DFT results

1. LiAl(SO4)2 (C2/m): HSE06 hybrid DFT theoretical direct band gap 8.19 eV
2. Tl2MgZrS4 (C2/c): r2SCAN meta-GGA energy relative to competing phases 21 meV/atom
3. KIO3 (Cc): r2SCAN+rVV10 density 4.15 g/cc, cohesive energy 3.23 eV/atom [experiment: KIO3 (triclinic, P1): density 3.89 g/cm³]
4. LiAuS2 (Cm): DFT (PBE) enthalpy of formation -0.5 eV/atom
5. RbNa2TbCl6 (R3): DFT (PBEsol) cell volume per atom 28 Å³/atom
6. hexagonal antiperovskite NaBa3N: r2SCAN meta-GGA phonon-limited resistivity along the most conductive direction at room temperature 33.86 micro-ohm cm, ρ_max/ρ_min over crystal directions 1.49, ρph(77 K) from Ziman's formula with r2SCAN 8.02 micro-ohm cm, phonon-limited (1/ρ)(dρ/dT) at room temperature from r2SCAN 0.35 % per K, Drude mean free time of electrons at room temperature from the r2SCAN functional 17.7 fs, r2SCAN plasma frequency 2.69 eV
7. Mg5Ga3 (Pnma): r2SCAN meta-GGA magnetization M 0.0 μB/atom
8. Sc2TiPt3 (Immm): r2SCAN meta-GGA solar-weighted absorptance of a planar surface 45 %, localised surface plasmon Q factor (−ε1/ε2) for 633 nm light 0.00, optical reflectivity at a wavelength of 633 nm 51 %, visible light transmittance of a film 10 nm thick 24 %, reflectance difference between polarizations at 633 nm 10 points, second-largest principal plasma energy ħω_p as a fraction of the largest 0.67